We ran hybrid DFT (HSE06) on an As_O center in zinc oxide (ZnO) (charge 0, spin 1/2, about Cs symmetry, nucleus: Zn with 3 O at 1.96 to 1.98 Å and 1 As at 2.35 Å, 2.35 Å from the atom with the most spin) (remark: the isotropic part lacks core polarization) and found that its ⁶⁷Zn Fermi contact parameter a is 7.16 MHz and its b(⁶⁷Zn) (hyperfine convention A∥ = a + 2b) is 4.50 MHz. We ran DD-PBE0 on HSE06 geometries on interstitial O in InGaZnO4 (P2/m) (Ga and Zn ordered in rows, charge -1, spin 1/2, about Cs symmetry, nucleus: Zn with 5 O at 1.96 to 2.15 Å, 1.96 Å from the atom with the most spin, mean of 2 alike) (remark: this charge is never the stable one; the state is in doubt; the isotropic part lacks core polarization) and found that its ⁶⁷Zn Fermi contact parameter a is -22.7 MHz and its b(⁶⁷Zn) (hyperfine convention A∥ = a + 2b) is 0.61 MHz.